Simulation summary

We ran HSE06 on cadmium substituting for aluminum (Cd_Al) in aluminum nitride (F-43m) (1 out of 27) and found that its calculated widest gap near the Fermi level is 3.575 eV, its calculated gap between filled and empty levels is 0.000 eV, its net spin moment of the cell is 1 μB and its largest spin moment on one atom is 0.147 μB. Experiment gives undoped AlN (zinc blende, F-43m) a band gap of 5.34 eV (indirect).
When As substituting for C (site 2 of 3) in Ge5C3 (Cm) (16.7% As) is calculated with optB88-vdW, the density of states within about 0.4 eV of the Fermi level is 0.194 states/eV per atom.